Q: What does r2SCAN+rVV10 give for an N atom (bonded to 2 C and Si) of intact adsorbed trimethyl(pyrrolidino)silane on Ru(0001)-(2×2) with 0.25 ML of O in hcp sites (coverage = 0.99/nm2)?
A: The minimum bond distance r$_{min}$(N–C) is 1.41 Å, the d$_{max}$(N–C) is 1.48 Å, the interatomic distance between bonded N and Si atoms is 1.75 Å and the height h above the top non-H atom of the adsorbate-free slab is 2.5 Å.

Q: What does r2SCAN+rVV10 give for an N atom (in a molecule with no bond to the surface; bonded to 2 C and Si) of intact adsorbed SiH(NMe2)3 on a-SiO$_{2}$ (4.1 OH/nm²) (coverage = 0.69/nm2) (remark: one small patch, and a learned potential made the glass; the surface is metastable, as it has a lower form)?
A: The minimum bond distance r$_{min}$(N–C) is 1.45 Å, the d$_{max}$(N–C) is 1.46 Å, the interatomic distance between bonded N and Si atoms is 1.69 Å and the height h above the top non-H atom of the adsorbate-free slab is 0.4 Å.